Al2Te3 in Cc by full matrix elements in PBEsol, on HSE06's bands -> hole mobility μh (full matrix elements) 44 cm²/(V s)
Zn2SnS4 in I-4, carriers: holes by full matrix elements in PBEsol, on HSE06's bands -> hole mobility μh (full matrix elements) 28 cm²/(V s)
AlSe in P63/mmc by full matrix elements in PBEsol, on HSE06's bands -> hole mobility μh (full matrix elements) 56 cm²/(V s)
chalcopyrite-type ZnGeP2 by full matrix elements in PBEsol, on HSE06's bands -> hole mobility μh (full matrix elements) 480 cm²/(V s)
CdBeS2 in Pna21 by full matrix elements in PBEsol, on HSE06's bands -> hole mobility μh (full matrix elements) 36 cm²/(V s)
ZnMg2P2 in P3m1 by full matrix elements in PBEsol, on HSE06's bands -> hole mobility μh (full matrix elements) 76 cm²/(V s)
Al5CuS8 in F-43m by full matrix elements in PBEsol, on HSE06's bands (remark: not converged) -> hole mobility μh (full matrix elements) 12 cm²/(V s)
defect chalcopyrite Al2CdTe4 by full matrix elements in PBEsol, on HSE06's bands -> hole mobility μh (full matrix elements) 86 cm²/(V s)